Computed values

Ni at the Σ9 symmetric tilt grain boundary with [1-10] tilt axis and (114) habit plane in fcc Rh, one solute atom per 1.23 nm² by RPBE (remark: the same calculation in r2SCAN missed its lab check) -> lowest segregation energy, referenced to a substitutional site in bulk Rh (negative values favour segregation) -0.21 eV
W at the Rh(111)/bcc Ta(110) coincidence interface, substituting on the most open Rh site, one solute atom per 0.75 nm², matched at 6:5 surface cells, rotated by 19.5°, Ta strained by -0.4% and -2.4% by r2SCAN (remark: not checked against measurements; an idealized interface, with no sites tried inside the Ta) -> E_seg vs. substitutional solute in bulk Rh (E_seg < 0: segregation favored) 1.05 eV